Calculated properties

HISS gives Ta5NbC3 in P3m1 a density of states within about 0.4 eV of the Fermi level of 0.198 states/eV per atom.

r2SCAN gives AlGe27C4 in Cm a density of states within about 0.4 eV of the Fermi level of 0.111 states/eV per atom.

PET-OMat-S (machine-learned potential) gives a neutral vacant magnesium site in Ba2Mg3Al in R-3m (24-site supercell, all Δμ = 0 relative to the elemental phases) a formation energy of 0.65 eV.

HSE06 gives the (001) surface of Au3Cu2 in C2/m (8.9-Å-thick slab) (remark: doubtful: the k-mesh, or the interpolation on it, may be too coarse) a density of states within about 0.2 eV of the Fermi level of 0.208 states/eV per atom.